First-principles data

Within PET-MAD-S 1.6 (machine-learned potential), monoclinic OsRuSe2Te2 in C2, no. 5 is found to have an aggregate shear-wave velocity V_S of 2.899 km s⁻¹ and a Debye temperature derived from elastic moduli of 345.4 K. Within GGA-PBEsol, LaMn2GeSi in I4mm is found to have an aggregate shear-wave velocity V_S of 3.077 km s⁻¹ and a Debye temperature derived from elastic moduli of 396.5 K. tetragonal CuK2O2 in I4/mmm, no. 139 was studied in GGA-PBEsol, where its aggregate shear-wave velocity V_S equals 2.255 km s⁻¹ and its Debye temperature derived from elastic moduli equals 279.7 K. Sc4CSeS2 in Cmmm was studied in r²SCAN, where its aggregate shear-wave velocity V_S equals 4.420 km s⁻¹ and its Debye temperature derived from elastic moduli equals 564.9 K. Within MACE-MPA-0 (machine-learned potential), monoclinic Al6AsN4P in Cm, no. 8 is found to have an aggregate shear-wave velocity V_S of 4.225 km s⁻¹ and a Debye temperature derived from elastic moduli of 590.8 K. monoclinic GeSi5Y4 in C2/m, no. 12 was studied in PET-OMAD-S (machine-learned potential), where its aggregate shear-wave velocity V_S equals 3.428 km s⁻¹ and its Debye temperature derived from elastic moduli equals 418.0 K. Within PET-OMat-S (machine-learned potential), hexagonal AlIn5N6Zr12 in P-62m, no. 189 is found to have an aggregate shear-wave velocity V_S of 3.093 km s⁻¹ and a Debye temperature derived from elastic moduli of 394.7 K. In3Al2GaAs3Sb3 in P31m was studied in r²SCAN, where its aggregate shear-wave velocity V_S equals 2.438 km s⁻¹ and its Debye temperature derived from elastic moduli equals 263.4 K. Within PET-MAD-S 1.6 (machine-learned potential), rhombohedral BiSb3Ti4 in R3, no. 146 is found to have an aggregate shear-wave velocity V_S of 2.514 km s⁻¹ and a Debye temperature derived from elastic moduli of 305.5 K. HfNbPt2Ge2 in Pmn21 was studied in MACE-MPA-0 (machine-learned potential), where its aggregate shear-wave velocity V_S equals 2.324 km s⁻¹ and its Debye temperature derived from elastic moduli equals 305.3 K. monoclinic Ge4S5Sn2Te in Pm, no. 6 was studied in MACE-MPA-0 (machine-learned potential) (remark: doubtful: it relaxed to a cell whose proportions differ from the given one's by over 8%), where its aggregate shear-wave velocity V_S equals 1.453 km s⁻¹ and its Debye temperature derived from elastic moduli equals 162.4 K. rhombohedral Ge2MgO8Zn3 in R-3m, no. 166 was studied in rigid-ion Morse (force field), where its aggregate shear-wave velocity V_S equals 3.939 km s⁻¹ and its Debye temperature derived from elastic moduli equals 604.4 K. Rh14SiGe in Fmm2 was studied in MACE-MPA-0 (machine-learned potential), where its aggregate shear-wave velocity V_S equals 2.684 km s⁻¹ and its Debye temperature derived from elastic moduli equals 373.4 K. Within Stillinger-Weber (force field), Cd4Hg4Se2TeS5 in Cm is found to have an aggregate shear-wave velocity V_S of 2.048 km s⁻¹ and a Debye temperature derived from elastic moduli of 227.7 K. orthorhombic AsIn4PSb2 in Amm2, no. 38 was studied in PET-OMat-S (machine-learned potential), where its aggregate shear-wave velocity V_S equals 2.040 km s⁻¹ and its Debye temperature derived from elastic moduli equals 212.8 K. Hf4Ag3PdCu4 in I4mm was studied in MACE-MPA-0 (machine-learned potential), where its aggregate shear-wave velocity V_S equals 1.926 km s⁻¹ and its Debye temperature derived from elastic moduli equals 251.7 K. monoclinic Ge4NiPd3 in Cc, no. 9 was studied in MACE-MPA-0 (machine-learned potential), where its aggregate shear-wave velocity V_S equals 2.136 km s⁻¹ and its Debye temperature derived from elastic moduli equals 284.6 K. rhombohedral Ca3MgO8 in R-3, no. 148 was studied in SevenNet-l3i5 (machine-learned potential), where its aggregate shear-wave velocity V_S equals 2.953 km s⁻¹ and its Debye temperature derived from elastic moduli equals 426.1 K. Ti3Cu4Al2 in P-3m1 was studied in GGA-PBEsol, where its aggregate shear-wave velocity V_S equals 3.152 km s⁻¹ and its Debye temperature derived from elastic moduli equals 439.0 K. Within GGA-PBEsol, InMnI3 in C2/m (remark: not the ground state) is found to have an aggregate shear-wave velocity V_S of 1.027 km s⁻¹ and a Debye temperature derived from elastic moduli of 101.8 K. monoclinic Mg2S5Se2Te3Zn8 in Pm, no. 6 was studied in SevenNet-l3i5 (machine-learned potential), where its aggregate shear-wave velocity V_S equals 2.134 km s⁻¹ and its Debye temperature derived from elastic moduli equals 246.6 K. tetragonal Ba3Bi8CaMg4 in I4mm, no. 107 was studied in SevenNet-0 (machine-learned potential), where its aggregate shear-wave velocity V_S equals 1.188 km s⁻¹ and its Debye temperature derived from elastic moduli equals 121.6 K. orthorhombic La2LuO4Te2Y in Amm2, no. 38 was studied in SevenNet-l3i5 (machine-learned potential), where its aggregate shear-wave velocity V_S equals 1.547 km s⁻¹ and its Debye temperature derived from elastic moduli equals 189.1 K. Within EAM (force field), ZrTiPt10 in C2/m is found to have an aggregate shear-wave velocity V_S of 1.361 km s⁻¹ and a Debye temperature derived from elastic moduli of 182.9 K.